Simulation summary

When the reaction HfCp2Me2 → HfC11H13* + CH3* (HfCp2Me2 = bis(cyclopentadienyl)dimethylhafnium) on bare Cu(111) surface (surface cell area 0.88 nm², p = 10 Pa) is calculated with transition-state theory on r²SCAN+rVV10 (remark: this method missed its lab check on sticking probabilities; crowded by its periodic images; from a constrained structure, not a true saddle; the product can fall back, so it assumes a further step that takes 1 s; with estimated vibrations), the log10(net TOF / s⁻¹) at 150 °C, without competing reactions is -3.6, the log10(net TOF / s⁻¹) at 250 °C, without competing reactions is -5.7, the log10(net TOF / s⁻¹) at 350 °C, without competing reactions is -7.0 and the log10(net TOF / s⁻¹) at 450 °C, without competing reactions is -8.0.